r²SCAN+U gives VMg4O5 [R-3m] a formation energy per atom of -2.9 eV per atom.
r²SCAN+rVV10 predicts that SnHgBaTe4 [I222] has a density of 6.16 g cm⁻³, an energy relative to the most stable decomposition products of 22 meV/atom and a crystal binding energy relative to isolated atoms of 3.06 eV per atom.
r2SCAN predicts that the (010) surface of Ge2MoO7 [C2] (remark: may be polar) has a surface energy σ of 0.6 J/m^2.
r²SCAN+rVV10 gives Si3O5NH [Cm] a net magnetization of 0.0 μ_B/atom.
r²SCAN+rVV10 gives ordered Mg0.25Hg0.75O [C2/m] a net magnetization of 0.0 μ_B/atom.
r2SCAN gives ReTiO4 [C2/m] a formation energy per atom of -2.4 eV per atom.
r2SCAN gives Be3B2C [Pnma] a formation energy per atom of -0.1 eV per atom.
r2SCAN gives Cd2Ru2O7 [Fd-3m] a density of 6.88 g cm⁻³ and a crystal binding energy relative to isolated atoms of 4.36 eV per atom.
r2SCAN predicts that AlAg3Ge2 [Pmma] has a formation energy per atom of 0.0 eV per atom.
r²SCAN+rVV10 predicts that Cd3Pr2Sb4 [Pnma] (remark: 4f moments left out) has a net magnetization of 0.0 μ_B/atom.
r2SCAN predicts that CeYO3 [Pnma] has a formation energy per atom of -3.7 eV per atom.
r2SCAN predicts that Th2SbN [P4/nmm] has a formation energy per atom of -1.4 eV per atom.